Simulation summary

Calculations on the recoil ejection of Ge from the surface of bare Si0.5Ge0.5(100), with buckled dimers (p(2×2)) (kick along the outward normal to the Ge atom, which has 2 Ge-Ge and 1 Ge-Si bonds to the surface and is outermost, 1.22 nm² cell at 0 K, one trajectory after a recoil of 7.518 eV) with r2SCAN molecular dynamics yield an atomic-sphere magnetic moment of the Ge at t = 13.26 fs of 0.00 Bohr magnetons, an atomic-sphere magnetic moment of the Ge at t = 24.39 fs of 0.00 Bohr magnetons, an atomic-sphere magnetic moment of the Ge at t = 39.78 fs of 0.31 Bohr magnetons, an atomic-sphere magnetic moment of the Ge at t = 58.18 fs of 0.48 Bohr magnetons, an atomic-sphere magnetic moment of the Ge at t = 75.94 fs of 0.55 Bohr magnetons and an atomic-sphere magnetic moment of the Ge at t = 99.55 fs of 0.62 Bohr magnetons.